Computed values

Ba2AlTaO6 in Fm-3m (started as R-3) was studied in GGA-PBE, where its calculated minimum direct band gap equals 3.734 eV.

Within PET-OMat-S (machine-learned potential), GaCl₂ in Pnna, #52 ((001) biaxial strain, ε = -1.5%) is found to have a strain-induced change in total energy of 0.360 meV per atom and a ⟨σ∥⟩ (tension positive) of -0.136 GPa.

Within PET-MAD-S 1.6 (machine-learned potential), ZrTi₃Si₄ in Pm, #6 is found to have a volume of 15.6 A^3/atom.

CdCoO3 in P4/mmm was studied in WC, where its total magnetic moment per atom equals 0.47 μB per atom.

Within PET-OMat-S (machine-learned potential), CoPtNi₂Si₄ in Pm, #6 ((010) biaxial strain, ε = +2%) is found to have a strain-induced change in total energy of 4.000 meV per atom and a ⟨σ∥⟩ (tension positive) of 2.511 GPa.

Within revPBE, Ta₂NbN₃ in P6̄, #174 is found to have a density of states within about 0.2 eV of the Fermi energy of 0.103 states/eV per atom.

Sn3Ge3N8 in Pm was studied in HSE06@PBE, where its calculated minimum direct band gap equals 1.737 eV.

ZnTlGaO₄ in R3m, #160 (uniaxial strain ε = +2% along [112̄0]) was studied in GGA-PBE, where its calculated minimum direct band gap equals 0.322 eV.

1T-PtSe₂ in P3̄m1, #164 ((0001) biaxial strain, ε = -1.2%) was studied in vdW-DF-C09, where its density of states within about 0.2 eV of the Fermi energy equals 0.229 states/eV per atom, its strain-induced change in total energy equals 2.945 meV per atom and its ⟨σ∥⟩ (tension positive) equals -2.003 GPa.

Within GGA-PBEsol, TiTaN₂ in P4/mmm, #123 is found to have a mass per unit volume of 10.75 g/cm³, a mean nearest-neighbor separation of 2.141 Å, an a-axis lattice constant of 3.044 Å, a c-axis length of 4.283 Å and an average distance from the Ta site to its 6 nearest neighbors of 2.149 Å.

CoNiSi₂ in Pmc2₁, #26 ((001) biaxial strain, ε = -1.6%) was studied in GGA-PBEsol, where its volume equals 11.4 A^3/atom.

TiTa₂IrCo₈ in Cm, #8 ((001) biaxial strain, ε = -2%) was studied in GGA-PBE, where its volume equals 11.9 A^3/atom.